Simulation summary

Task: estimate the rev-vdW-DF2 result for the band of the symmetric Si-Cl stretch of Cl bonded to Si (one mode per cell) at the reacting site after the step SiH2Cl2(g) → SiHCl2* + H* (at the two atoms of one dimer (bare Si and bare C)) on pristine Si(001)(2×1) (2.4 nm² cell) (remark: the product may have lower forms).
Answer: mean length of the stretching bonds 2.071 Å

Q: What does r2SCAN+rVV10 give for rutile TiO2 with 1 Mg for Ti and 1 O vacancy in 8 formula units (lowest arrangement found, (101) film clamped to the lattice of MoO2, space group P1) (remark: not checked against measurements; for one orientation of the dopants; the film keeps a shear from its dopants' order)?
A: The strain imposed on the film's plane through the basal lattice constant (positive if tensile) is 5.43 % and the strain imposed on the film's plane through lattice constant c (positive if tensile) is -6.75 %.

Task: estimate the r2SCAN+rVV10 result for the reaction AsH2C(CH3)3(g) + Cl* → AsHC(CH3)3* + HCl(g) (exchange with a surface group; the molecule's H atom bonds to the surface group's Cl atom, and the rest of the molecule stays on the surface) at a surface Ga atom on otherwise clean GaAs(110) (a neighbouring As bears H, 1.35 nm² cell) (remark: not checked against measurements).
Answer: adsorption energy before reaction (negative if bound) -1.07 eV and reaction energy (from the separated reactants to the separated products) 0.79 eV

Task: estimate the r2SCAN+rVV10 result for the etch reaction ZnCl2(s) + 2 H2O(g) → Zn(OH)2(g) + 2 HCl(g) of ZnCl2 (bulk) in Pna21.
Answer: overall reaction energy per atom removed 3.55 eV

Task: estimate the r2SCAN molecular dynamics result for one impact of a neutral 15 eV Ar atom on reconstructed clean β-Si3N4(0001) (incident along the normal, aimed at a point 0.1 Å from the middle of the widest gap between the top atoms, on a line that passes 0.24 Å from N 1.7 Å below the top and 1.54 Å from Si 1.9 Å below the top, slab at 0 K, depths below the host's highest atom, negative above it) (remark: one trajectory, not a mean).
Answer: distance from the projectile to its nearest atom (at 84.5 fs) 2.62 Å, distance from the projectile to its nearest atom (at 98.6 fs) 2.96 Å, distance from the projectile to its nearest atom (at 112.6 fs) 3.15 Å, distance from the projectile to its nearest atom (at 127.7 fs) 3.44 Å and distance from the projectile to its nearest atom (at 141.7 fs) 3.74 Å

Q: What does DFT-r2SCAN give for a Ga atom (bonded to 4 O; 3.07 Å from the defect) at interstitial H (charge -1; as H on metal; nearest metals Ga at 1.5 Å, In at 2.0 Å, In at 2.8 Å, Ga at 3.1 Å and In at 3.5 Å) in amorphous In-Ga oxide (In:Ga = 1:1) (remark: such values missed their lab check; a learned potential made the glass; usually not the lowest form at this charge)?
A: The quadrupole coupling C_Q of ⁷¹Ga is 14.7 MHz and the field-gradient asymmetry η is 0.44.

Task: estimate the HISS result for a single F-for-O substitution in a low-density model of amorphous InGaZnO4 at 5.24 g/cm³ (at an O site originally bonded to Ga at 1.87 Å, In at 2.11 Å, In at 2.15 Å, Fermi level at the conduction band minimum, against ½F2 and ½O2) (remark: a learned potential made the glass; not checked against measurements; one site in one model; it settled at another place or with other bonds).
Answer: formation energy (charge +1) -0.22 eV

Q: What does r2SCAN on HSE06 geometries give for the Hf_Al–V_Al center in theta-aluminum oxide (charge -1, spin 1/2, on the Al site with 4 O at a mean 1.77 Å and the Al site with 6 O at a mean 1.93 Å, about Cs symmetry, nucleus: Hf with 6 O at 1.98 to 2.17 Å, part of the defect, 6.58 Å from the atom with the most spin)?
A: The net spin on the atom (in its Voronoi cell) is 0.000 electrons.